Task: estimate the r²SCAN+rVV10 result for the band of the bend of OH bonded to Si (the lower in wavenumber of 2 such; one mode per cell) at the reacting site after the step O-Ru(C5H5)* + H2O + H2O → O-Ru(OH)* + CpH + H2O (earlier: RuCp2 binds at O-H and loses Cp as CpH) on hydroxylated α-cristobalite SiO2(101) (single silanols, 4.9 OH/nm²) (1.6 nm² cell) (remark: the product may have lower forms).
Answer: assigned motion's contribution to the vibrational band 73 %